First-principles data

## Pb5S2I6 (space group C2/m)
DFT-HSE06 results
electron band mass: 0.44 m₀

## Al₆N₅P (space group #157)
DFT-HSE06 results
a: 5.593 Å
lattice parameter c: 5.160 Å

## Fe₅Co₃B₈ (space group #8)
DFT-PBEsol results
E_form: -0.45 eV atom⁻¹

## LaPtAlSi₂ (space group #107), (1 0 0) slab, 10.9 Å thick layer
HISS results
E_vac − EF: 3.88 eV

## YCuIn₅ (space group #123), neutral V(Y), 28-atom simulation cell
DFT-r2SCAN results
density of states N(E) averaged over approximately EF ± 0.4 eV: 0.431 states/eV per atom

## SrTi₄O₈ (space group #166)
DFT-PBEsol results
density of states N(E) averaged over approximately EF ± 0.4 eV: 0.561 states/eV per atom

## ordered SnS₀.₅SeTe₀.₅ (space group #44), (1 1 0) slab, 16.3 Å thick layer
N12 results
density of states N(E) averaged over approximately EF ± 0.2 eV: 0.231 states/eV per atom

## Cu2HgBr3I (space group Cm), neutral Br vacancy (site 2 of 2), 35-atom cell, from the pure elements
DFT-HSE06 results
remark: doubtful: it includes the strain energy of another functional's geometry
defect formation enthalpy ΔHf: 2.33 eV

## Ni₆ZnAl₈ (space group #148), neutral Oᵢ, 60-atom simulation cell
r²SCAN+rVV10 results
remark: doubtful
density of states N(E) averaged over approximately EF ± 0.4 eV: 0.315 states/eV per atom

## Mg3ZrIr4 (space group Im-3m), neutral Mg vacancy, 32-atom cell
DFT-r2SCAN results
average outward displacement of the defect's nearest neighbors: -0.042 Å
greatest distance moved by any host atom: 0.071 Å

## rock-salt MgO, Ga(Mg), doped with 6.25% gallium
DFT-HSE06 results
theoretical largest eigenvalue gap in the neighborhood of the Fermi level: 4.172 eV
theoretical highest occupied to lowest unoccupied eigenvalue gap: 0.473 eV
expt.: undoped MgO (rock-salt, Fm-3m): band gap = 7.8 eV (approximate)

## K2NaRhF6 (space group Fm-3m), (110) surface, 8.9 Å film
DFT-HSE06 results
electron affinity χ: 2.61 eV